compound	space group	theory	result
NiMn2TeO6	R3	r²SCAN+U	density 5.74 g/cm³
BaCu₂GaS₄	Ama2, No. 40	PBE	formation energy -0.88 eV per atom
TlMoO₄	I4₁/a, No. 88	HSEsol	formation energy -1.47 eV per atom
half-Heusler LiMgP	F4̄3m, No. 216	r2SCAN	magnetic moment 0.00 μB per atom